{"compound": "Al4PtCo3", "space_group": "No. 146", "method": "DFT-HSE06", "calculated energy band gap [eV]": 0.00}
{"compound": "AlKSi", "space_group": "No. 194", "method": "revPBE0", "calculated energy band gap [eV]": 1.67}
{"compound": "PbFe2Ca3O9", "space_group": "No. 164", "method": "HSE12s", "remark": "doubtful: it relaxed to a cell whose proportions differ from the given one's by over 8%", "calculated energy band gap [eV]": 0.00}
{"compound": "Li6Cl2I3Br", "space_group": "No. 1", "method": "DFT-HSE06", "calculated energy band gap [eV]": 5.24}
{"compound": "RuMoZr", "space_group": "No. 107", "method": "DFT-PBEsol", "calculated energy band gap [eV]": 0.00}
{"compound": "HgSnCs2Br6", "space_group": "No. 148", "system": "under biaxial strain of +3.6% in the (0001) plane", "method": "GW (G0W0 from HSE06)", "calculated energy band gap [eV]": 1.47}
{"compound": "AuRbCsSb", "space_group": "No. 11", "system": "in the CsRbAgSb lattice", "method": "B3LYP", "calculated energy band gap [eV]": 1.98}
{"compound": "MoNbN", "space_group": "No. 129", "method": "DFT-HSE06", "calculated energy band gap [eV]": 0.00}